Task: estimate the r2SCAN+rVV10 result for the reaction Si-CH3 + H2 → Si-H + CH4 of one molecule with one Si-CH3 bond in organosilicate glass (SiCOH) with one methyl group to three Si (modelled as Si30C10O55H30) (at one 1.83 Å bond picked as typical, with the attacked Si bonded to 3 O and 1 C, and the leaving C to 3 H and 1 Si at angles of 110°, 111° and 112° to the bond, with the molecule beside it, before it reacts) (remark: the glass is a bond-switching model).
Answer: distance between the attacked Si and the leaving C 1.83 Å, separation between the Si under attack and the incoming molecule's attacking H 3.15 Å, distance d(H–H) between the molecule's attacking atom and the atom being transferred 0.74 Å and distance of the transferred hydrogen atom from the leaving carbon atom 3.11 Å

Q: What does r2SCAN+rVV10 give for the reaction Si-C + HF → Si-F + H-C of one molecule with one Si-C bond in organosilicate glass (SiCOH) with CH2 as a quarter of its bridges (modelled as Si32C16O48H32) (at one 1.86 Å bond picked as typical, with the attacked Si bonded to 2 O and 2 C, and the leaving C to 2 H and 2 Si at angles of 107°, 110° and 115° to the bond, in the product) (remark: the glass is a bond-switching model)?
A: The distance between the attacked Si and the leaving C is 3.27 Å, the separation between the Si under attack and the incoming molecule's F is 1.60 Å, the separation between the incoming molecule's F and the transferred H is 2.50 Å and the distance of the transferred hydrogen atom from the leaving carbon atom is 1.10 Å.

Q: What does r2SCAN+rVV10 give for the reaction Si-CH3 + HF → Si-F + CH4 of one molecule with one Si-CH3 bond in a-SiCN:H (39 at.% H, Si$_{36}$N$_{22}$C$_{28}$H$_{54}$) (at one 1.87 Å bond picked for a low transition state, with the attacked Si bonded to 2 N and 2 C, and the leaving C to 3 H and 1 Si at angles of 110°, 111° and 113° to the bond, with the molecule beside it, before it reacts) (remark: the glass is a bond-switching model)?
A: The distance between the attacked Si and the leaving C is 1.86 Å, the separation between the Si under attack and the incoming molecule's F is 4.05 Å, the separation between the incoming molecule's F and the transferred H is 1.00 Å and the distance of the transferred hydrogen atom from the leaving carbon atom is 4.14 Å.

Task: estimate the r2SCAN+rVV10 result for the reaction Si-CH3 + NH3 → Si-NH2 + CH4 of one molecule with one Si-CH3 bond in porous organosilicate glass (SiCOH) with two methyl groups to three Si (modelled as Si27C18O45H54) (at one 1.84 Å bond picked as typical, with the attacked Si bonded to 3 O and 1 C, and the leaving C to 3 H and 1 Si at angles of 109°, 111° and 112° to the bond, with the molecule beside it, before it reacts) (remark: the glass is a bond-switching model).
Answer: distance between the attacked Si and the leaving C 1.83 Å, separation between the Si under attack and the incoming molecule's N 4.38 Å, separation between the incoming molecule's N and the transferred H 1.02 Å and distance of the transferred hydrogen atom from the leaving carbon atom 4.15 Å

Task: estimate the r2SCAN+rVV10 result for the reaction Si-CH3 + H2 → Si-H + CH4 of one molecule with one Si-CH3 bond in organosilicate glass (SiCOH) with one methyl group to each Si (modelled as Si22C22O33H66) (at one 1.86 Å bond picked for a low transition state, with the attacked Si bonded to 2 O and 2 C, and the leaving C to 3 H and 1 Si at angles of 110°, 111° and 112° to the bond, with the molecule beside it, before it reacts) (remark: the glass is a bond-switching model).
Answer: distance between the attacked Si and the leaving C 1.85 Å, separation between the Si under attack and the incoming molecule's attacking H 5.17 Å, distance d(H–H) between the molecule's attacking atom and the atom being transferred 0.75 Å and distance of the transferred hydrogen atom from the leaving carbon atom 2.96 Å

Q: What does r2SCAN+rVV10 give for the reaction Si-C + H2 → Si-H + H-C of one molecule with one Si-C bond in SiCO glass without hydrogen (carbon content 9 at.%, represented by Si$_{42}$C$_{10}$O$_{64}$) (at one 1.89 Å bond picked as typical, with the attacked Si bonded to 2 O and 2 C, and the leaving C to 4 Si at angles of 84°, 103° and 112° to the bond, in the product) (remark: the glass is a bond-switching model)?
A: The distance between the attacked Si and the leaving C is 2.87 Å, the separation between the Si under attack and the incoming molecule's attacking H is 1.46 Å, the distance d(H–H) between the molecule's attacking atom and the atom being transferred is 3.34 Å and the distance of the transferred hydrogen atom from the leaving carbon atom is 1.11 Å.

Task: estimate the r2SCAN+rVV10 result for the reaction Si-C + HF → Si-F + H-C of one molecule with one Si-C bond in hydrogenated amorphous silicon carbide (a-SiC:H, 42 at.% H, Si$_{40}$C$_{44}$H$_{60}$ cell) (at one 1.91 Å bond picked for a low product, with the attacked Si bonded to 1 H and 3 C, and the leaving C to 1 H and 3 Si at angles of 101°, 103° and 131° to the bond, in the product) (remark: the glass is a bond-switching model).
Answer: distance between the attacked Si and the leaving C 3.53 Å, separation between the Si under attack and the incoming molecule's F 1.62 Å, separation between the incoming molecule's F and the transferred H 2.32 Å and distance of the transferred hydrogen atom from the leaving carbon atom 1.09 Å

Task: estimate the r2SCAN+rVV10 result for the reaction Si-C + H2O → Si-OH + H-C of one molecule with one Si-C bond in a-SiBCN (8 at.% H, Si$_{28}$B$_{24}$N$_{54}$C$_{8}$H$_{10}$ supercell) (at one 2.01 Å bond picked as typical, with the attacked Si bonded to 2 N and 2 C, and the leaving C to 4 Si at angles of 91°, 115° and 117° to the bond, at the transition state) (remark: the glass is a bond-switching model).
Answer: distance between the attacked Si and the leaving C 2.54 Å, separation between the Si under attack and the incoming molecule's O 1.73 Å, separation between the incoming molecule's O and the transferred H 0.97 Å and distance of the transferred hydrogen atom from the leaving carbon atom 1.74 Å

Task: estimate the r2SCAN+rVV10 result for the reaction Si-C + NH3 → Si-NH2 + H-C of one molecule with one Si-C bond in a-SiCN:H (21 at.% H, Si$_{46}$N$_{32}$C$_{26}$H$_{28}$) (at one 1.91 Å bond picked for a low product, with the attacked Si bonded to 2 N and 2 C, and the leaving C to 1 H and 3 Si at angles of 84°, 114° and 122° to the bond, with the molecule beside it, before it reacts) (remark: the glass is a bond-switching model).
Answer: distance between the attacked Si and the leaving C 1.94 Å, separation between the Si under attack and the incoming molecule's N 2.20 Å, separation between the incoming molecule's N and the transferred H 1.03 Å and distance of the transferred hydrogen atom from the leaving carbon atom 2.51 Å